According to DFT-PBEsol, O4 Pb1 Zr1 (I41md) has a bulk elastic modulus of 171 GPa.

According to DFT-r2SCAN, a Sb dopant on a Bi site in Ag5 Bi1 Mg4 (P4/mmm) (1 out of 4) (remark: doubtful) has a density of states within about 0.4 eV of the Fermi energy of 0.249 states/eV per atom.

According to DFT-HSE06, a Cd dopant on an Ag site (3-fold site) in Ag4 O4 S1 Te1 (P213) (1 out of 16) has a calculated largest eigenvalue gap in the neighborhood of the Fermi level of 1.278 eV and a calculated E_gap (HOMO-LUMO) of 0.000 eV.

According to DFT-r2SCAN, Sc8PdCu2 (C2/m) has an a-axis length of 16.01 angstrom, a b lattice parameter of 4.736 angstrom, a c-axis lattice parameter of 6.320 angstrom and a lattice parameter β (conventional cell) of 109.2 deg.